r2SCAN on HSE06 geometries run on monoclinic zirconia [P2_1/c], (Cl_O–Nb_Zr) defect complex, charge -1, spin 1/2, on the O site with 3 Zr at a mean 2.09 Å, about C1 symmetry, nucleus: Cl with 1 Nb at 2.39 Å, 2 Zr at 2.45 to 2.61 Å and 3 O at 2.64 to 2.72 Å, part of the defect, 2.39 Å from the atom with the most spin finished: ³⁵Cl NQCC = 11.1 MHz, net spin within the atom's Voronoi cell = 0.027 electrons
PBEsol on HSE06 geometries run on 4H-silicon carbide, point defect Nb_Si, 4H polytype, charge 0, spin 1/2, on the quasi-cubic site of Si, about C1 symmetry, nucleus: Si with 4 C at 1.86 to 1.91 Å, 3.03 Å from the atom with the most spin (remark: not fully relaxed; the isotropic part lacks core polarization) finished: ²⁹Si isotropic hf coupling (Axx + Ayy + Azz)/3 = -69.0 MHz, anisotropic ²⁹Si hyperfine constant b (A∥ = a + 2b) = -1.38 MHz
DFT-LDA run on BaTiO3 (perovskite, 8 f.u. cell, 1 Nb in place of Ti, 1 N in place of O), T = 0 K, single domain, strain fixed at the zero-stress geometry, most favorable configuration found, SG Cm, pseudocubic a ≤ b ≤ c (remark: the same calculation in r2SCAN+rVV10 missed its lab check; the cell is polar, so this may be a frozen ferroelectric's response) finished: static relative permittivity εr (lowest principal value) = 36.7, middle principal value of the diagonalised static permittivity tensor = 79.0, largest principal static dielectric constant = 103
rev-vdW-DF2//r2SCAN+rVV10 run on EtSH adsorbed on bare rutile GeO2(110), 0.93 intact molecules per nm² (remark: not checked against measurements; depends on the slab's thickness) finished: adsorption energy (negative if bound) = -1.40 eV
rev-vdW-DF2 run on clean β-Ga2O3(010), ordered monolayer of the alcohol C18H38O (R-OH → RO* + H*, R = octadecyl, H* on a surface anion), 2.91 molecules/nm², 2 per cell (remark: not checked against measurements; the uncoated surface has a lower, rebuilt form) finished: reaction energy per molecule relative to the uncoated surface and gas-phase molecules (negative = favorable) = -3.35 eV, areal reaction energy ΔE/A (uncoated surface and gas as reference, ΔE < 0 favorable) = -9.7 eV/nm²
HISS run on C on Si's site with added H near the interface of SiO2 on Si0.75Ge0.25(001) strained to Si, 3.5 Å into the Si0.75Ge0.25 from interface 1 (remark: one site in one model; not checked against measurements) finished: binding energy with respect to atomic H (positive = exothermic binding), q = 0 → 0 = 2.10 eV, binding energy with respect to free atomic hydrogen (positive if favorable) for a Fermi level at the Si0.75Ge0.25 valence band edge = 2.13 eV, binding energy with respect to free atomic hydrogen for a mid-gap Fermi level in Si0.75Ge0.25 (positive means favourable) = 2.10 eV, binding energy with respect to free atomic hydrogen for a Fermi level at the Si0.75Ge0.25 conduction-band edge (positive means favourable) = 2.36 eV
rev-vdW-DF2 run on Mn_5/ML-MoSe2 (ML = monolayer), without surface reaction (remark: the same calculation in r2SCAN+rVV10 missed its lab check; rests on an intact structure that is metastable against reacting with the surface; the program warned about an electronic state; its magnetic state differs between methods) finished: energy difference between heaped or upright and flat-lying structures (former minus latter) = -0.96 eV
PBEsol ΔSCF on HSE06 geometries run on amorphous Al2O3 capped with amorphous ZrO2, O atom (bonded to 1 Al at 1.75 Å and 2 Zr at 2.09 to 2.13 Å; 2.3 Å from the defect's centre; 0.4 Å into the amorphous Al2O3 from the interface) at an O vacancy (charge 0; 2.0 Å into the amorphous Al2O3 from the interface) in a stack (remark: atoms' shifts narrowly missed their lab check; one small model of the interface; includes this model's interface dipole) finished: O 1s binding energy shift relative to the average inside the defect-free amorphous ZrO2 = 0.52 eV, O 1s initial-state shift with respect to the average binding energy in the interior of the amorphous ZrO2 without the defect = 0.07 eV, final-state shift ΔEFS(O 1s) vs. the mean line inside a-ZrO2 without the defect = 0.45 eV